When the reaction Hf-O + HBr → Hf-Br + H-O of one molecule with one Hf-O bond in amorphous Hf2Si2O5N2 (at one 2.27 Å bond picked as typical, with the attacked Hf bonded to 5 O and 2 N, and the leaving O to 3 Hf at angles of 101° and 106° to the bond) is calculated with r2SCAN+rVV10 (remark: a learned potential made the glass; other bonds change too; the molecule falls apart with no barrier; the attacked bond doesn't fully break), the ZPE(products) − ZPE(free reactant molecule) − ZPE(empty glass) is 0.17 eV.
We ran r2SCAN+rVV10 on the reaction H* + H* → H2(g) (recombinative desorption) at two bonded surface atoms (In-H and N-H) on otherwise clean GaN(10-10) surface (surface supercell of 1.32 nm²) and found that its difference in zero-point energy between the separated products and the reactant state (products minus reactant) is -0.21 eV.
We ran r2SCAN+rVV10 on the etch step (*Si)(*SiH)2SiH + Br(g) → (*Si)(*SiH)2Si• + HBr(g) (Br• taking H) on Si(110), with one H on each top Si atom (1.25 nm² cell) (remark: without the halogen atom's spin-orbit coupling) and found that its vibrational zero-point energy of the separated products relative to that of the separated reactants is -0.05 eV.
When the reaction Sn-O + HBr → Sn-Br + H-O of one molecule with one Sn-O bond in glassy SnO2 (one site picked for a low-lying product, d(Sn–O) = 1.98 Å, ∠Sn–O–Sn = 125°, attacked Sn bound to 6 O, leaving O to 2 Sn) is calculated with r2SCAN+rVV10 (remark: a learned potential made the glass; other bonds change too; the molecule falls apart with no barrier; includes a lasting rearrangement of the glass), the ZPE(products) − ZPE(free reactant molecule) − ZPE(empty glass) is 0.20 eV.
We ran r2SCAN+rVV10 on the reaction Si-N + HCl → Si-Cl + H-N of one molecule with one Si-N bond in amorphous hydrogenated silicon carbonitride (a-SiCN:H) containing 21 at.% hydrogen (Si46N32C26H28 model) (at one 1.71 Å bond picked for a low transition state and as typical, with the attacked Si bonded to 1 H and 3 N, and the leaving N to 1 H and 2 Si at angles of 92° and 131° to the bond) (remark: the glass is a bond-switching model; this glass's gap and easiest reactions may be those of defects; the attacked bond doesn't fully break) and found that its ZPE(products) − ZPE(free reactant molecule) − ZPE(empty glass) is 0.17 eV.
When the etch step *Ga + *NH2 + HBr(g) → *Ga-Br + NH3(g) (HBr turning NH2 into NH3; once the site has reacted with 2 HBr) on clean GaN(10-10) (in-plane cell area of 0.99 nm²) is calculated with r2SCAN+rVV10, the vibrational zero-point energy of the separated products relative to that of the separated reactants is 0.04 eV.
We ran r2SCAN+rVV10 on the reaction Si-O + HCl → Si-Cl + H-O of one molecule with one Si-O bond in B- and P-doped silica glass with B:P:Si = 3:2:14 (simulated as Si28B6P4O75) (one bond chosen as representative, 1.6 Å long, coordination 4 O at the attacked Si and 2 Si at the leaving O, angle at that O 138°) (remark: the glass is a bond-switching model; the attacked bond doesn't fully break) and found that its ZPE(products) − ZPE(free reactant molecule) − ZPE(empty glass) is 0.10 eV.
When the reaction Hf-O + HBr → Hf-Br + H-O of one molecule with one Hf-O bond in amorphous HfSiO4 (at one 2.17 Å bond picked as typical, with the attacked Hf bonded to 6 O, and the leaving O to 3 Hf at angles of 104° and 121° to the bond) is calculated with r2SCAN+rVV10 (remark: a learned potential made the glass; other bonds change too; the molecule falls apart with no barrier), the ZPE(products) − ZPE(free reactant molecule) − ZPE(empty glass) is 0.15 eV.